When a complex of F substituting for O and Cl substituting for O (F_O–Cl_O) in alpha-Al2O3 [R-3c, #167] (charge -1, spin 1/2, about C1 symmetry, nucleus: Al with 5 O at 1.83 to 2.14 Å, 2.48 Å from the atom with the most spin) is calculated with r2SCAN on HSE06 geometries (remark: this charge is never the stable one), the aluminum-27 nuclear quadrupole coupling eQV_zz/h is -13.2 MHz and the net unpaired spin inside the atomic Voronoi polyhedron is 0.153 electrons.

When a complex of a native N interstitial and Zr substituting for Al (N_i–Zr_Al) in wurtzite AlN (charge -1, spin 1/2, about C1 symmetry, nucleus: Al with 5 N at 1.89 to 1.97 Å, 1.89 Å from the atom with the most spin) is calculated with hybrid DFT (HSE06) (remark: this charge is never the stable one), the aluminum-27 nuclear quadrupole coupling eQV_zz/h is 4.39 MHz, the quadrupolar asymmetry parameter ηQ is 0.84, the net unpaired spin inside the atomic Voronoi polyhedron is 0.001 electrons, the Ns↑ − Ns↓ in the atom's PAW sphere is -0.003 electrons, the spin-up minus spin-down p occupation in the atom's PAW sphere is 0.001 electrons and the d-orbital spin population in the atom's PAW sphere is 0.004 electrons.